Simulation summary

1. InScGa2Al2N6 [Cm]: PET-OMat-S+D3(BJ) (machine-learned potential) polycrystalline transverse sound velocity 4.027 km/s, Debye temperature (elastic) 581.3 K
2. cubic scandium(III) nitride, (001)-oriented surface, film 4.5 angstroms in thickness: WC E_vac − E_CBM 2.94 eV
3. Hg2PBr [R3m, no. 160], (11-20)-oriented surface, film 6.5 angstroms in thickness: LDA surface formation energy 0.30 J/m²
4. lead(II) selenite [P2_1/m, no. 11], (001)-oriented surface, film 19.2 angstroms in thickness: LDA (remark: doubtful: the cells may differ in a second way, such as a distortion that only some of them made, so their differences needn't come from the stated change) calculated E_gap 2.97 eV; vs measured: bulk PbSeO3 (P21/m): band gap = 3.17 eV
5. GaAl5As2P4 [Cm, no. 8], substitutional selenium impurity at the phosphorus site (site 2 of 4), sublattice concentration 1/12: PBE DOS within ~0.4 eV of EF 0.195 states/eV per atom
6. Si3Ge [Cc], (010) surface, 10.0 Å film, hydrogen-capped: PBEsol E_vac − E_VBM 4.12 eV
7. GeTe, (11-20) film, about 10 Å thick: PBE0@PBE calculated lowest direct bandgap 1.517 eV
8. indium metal [I4/mmm, no. 139], substitutional aluminum dopant, sublattice concentration 1/27: LDA lattice parameter a 3.305 angstrom, lattice constant c 4.459 angstrom, mean distance between the dopant and its 12 nearest neighbours 3.212 angstrom, per-atom volume change ΔV/V0 -0.879 %
9. AuCu3Sn4 [P-3m1]: r2SCAN DOS within ~0.2 eV of EF 0.310 states/eV per atom
10. MgCu3 [R-3m, no. 166]: EAM (force field) incompressibility 91 GPa
11. CuGaSeS [P4/mmm]: PBE DOS within ~0.4 eV of EF 0.368 states/eV per atom
12. magnesium monoxide, (001)-oriented surface, film 8.5 angstroms in thickness: PBE+D3 surface formation energy 1.28 J/m²; vs measured: surface energy = 1.15 J/m² (rock-salt, (001) face)
13. skippenite (Bi2Se2Te) [R-3m, no. 166], 2D form, 1-layer: PET-OMAD-S+D3(BJ) (machine-learned potential) cleavage energy 0.67 J/m²
14. HfWO5 [Pm, no. 6]: PBEsol formation energy -2.65 eV/atom
15. wurtzite boron monophosphide, (10-10)-oriented surface, film 11.0 angstroms in thickness: PBE+D4 E_vac − E_VBM 5.11 eV
16. YNi5 [P6/mmm], Sr substituting for Y, 1 in 6: LDA (remark: doubtful) total spin moment per cell 2.764 μ_B